## a parallel bilayer of MoSi2N4 sliding from AbBcBbA BcCaCcB to AbBcBbA CaAbAaC stacking, at -4% biaxial strain, sites lettered from the bottom, anions in capitals
rev-vdW-DF2 results
remark: the same calculation in r2SCAN+rVV10 missed its lab check
width of a shear domain wall in the Frenkel–Kontorova model: 8.55 nm

## a bilayer of α-In2Se3-type In2S3 (fourfold side down) on α-In2Se3-type In2S3 (fourfold side up) sliding from AcBbA BcCaB to AcBbA CaAbC stacking, at -4% biaxial strain, sites lettered from the bottom, anions in capitals
rev-vdW-DF2 results
remark: the same calculation in r2SCAN+rVV10 missed its lab check; a layer's own planes slip at some shifts, so it may keep its form only by symmetry
width of a shear domain wall in the Frenkel–Kontorova model: 3.93 nm